First-principles data

| Crystal | Case | Functional | Remark | Result |
|---|---|---|---|---|
| Mg-on-In substitutional defect near the amorphous HfO₂/amorphous In₃GaZn₂O₈ heterointerface | 1.1 Å deep in the a-In₃GaZn₂O₈ layer measured from interface 2, bonded to 6 O | HSE06 | one site in one model; a metastable level; not converged with the cell's size; this method missed its lab check; includes rebonding | E − EV of amorphous In₃GaZn₂O₈ for the vertical 0 → -1 transition 2.70 eV; E(q = -1, geometry of q = 0) − E(q = -1, relaxed geometry) 1.68 eV; mass-weighted atomic displacement on charge capture or emission, ΔQ (0/-1) 16.6 amu^½ Å |
| interstitial O near the a-Al₂O₃/a-In₃GaZn₂O₈ interface | depth 2.2 Å in a-Al₂O₃ from interface 1, q = +2: 1 Al, 1 In and 1 O neighbours, q = -2: 2 Al and 1 In neighbours | HSE06 | one site in one model; this method missed its lab check; includes rebonding | E − EV of amorphous In₃GaZn₂O₈ for the vertical +1 → 0 transition 2.77 eV; E(q = 0, geometry of q = +1) − E(q = 0, relaxed geometry) 1.61 eV; E − EV of amorphous In₃GaZn₂O₈ for the vertical 0 → +1 transition 0.11 eV; E(q = +1, geometry of q = 0) − E(q = +1, relaxed geometry) 1.06 eV; mass-weighted atomic displacement on charge capture or emission, ΔQ (+1/0) 3.8 amu^½ Å |